Calculated properties

Compound & Symmetry & System & Method & Result \\
\hline
Ta2Sn & I4/mmm & 119Sn Mössbauer spectrum & r2SCAN meta-GGA & isomer shift (IS) at the Sn site relative to CaSnO3 or SnO2 1.47 mm/s; tin quadrupole splitting Δ 0.37 mm/s; principal EFG component V_zz at the Sn site -4.47 ×10²¹ V/m²; EFG asymmetry (Sn) 0.00 \\
GaGeAsS & P3m1 & - & HSE06 hybrid DFT & computed E_g (direct) 1.53 eV; computed E_gap with SO coupling 1.50 eV \\